{"formula": "SrAl2ZrO6", "sg": "P4/mmm", "xc": "PBE", "remark": "without LO-TO splitting", "highest optical phonon frequency at Γ [cm^-1]": 808}